Calculated properties

Within RPA+ on r²SCAN's orbitals, O-vacancy-assisted migration of O-site F in rock-salt MgO (+3 charge state) (remark: The guest and the vacancy have formal charges of one sign, so they may repel, and be kept together only by the definition; this method missed its lab check) is found to have a migration barrier (in all three dimensions) of 1.56 eV.
Within r²SCAN on a learned potential's paths, Mo migration by the vacancy mechanism in A15 Mo3Si (Pm-3n) (path: the easiest) is found to have a migration barrier of 1.48 eV.
O-vacancy-assisted migration of O-site Cl in monoclinic ZrO2 (+3 charge state) was studied in hybrid DFT (HSE06) (remark: this method missed its lab check), where its migration barrier (within the (1 0 0) plane) equals 1.96 eV.
Ga-vacancy-assisted migration of Ga-site Si in zinc-blende GaAs (-2 charge state) was studied in RPA+ on HSE06's orbitals (remark: this method missed its lab check), where its migration barrier (in all three dimensions) equals 2.50 eV.
Within DFT (r2SCAN), N migration by the interstitial mechanism in SrTiO3 (I4/mcm) (tetragonal, charge -1) is found to have a migration barrier (in all three dimensions) of 1.26 eV.
Within hybrid DFT (HSE06), Fe migration by the interstitial mechanism in In2O3 (Ia-3) (bixbyite, charge +3, unpaired electrons: 5) is found to have a migration barrier (in all three dimensions) of 1.11 eV.
Si-vacancy-assisted migration of Si-site Sb in 3C-SiC (+1 charge state, unpaired electrons: 2) was studied in hybrid DFT (HSE06) (remark: this method missed its lab check), where its migration barrier (in all three dimensions) equals 6.45 eV.
Cr_i migration in zinc-blende ZnS (+1 charge state, unpaired electrons: 5) was studied in RPA+ on r²SCAN's orbitals (remark: this method missed its lab check), where its migration barrier (in all three dimensions) equals 0.58 eV.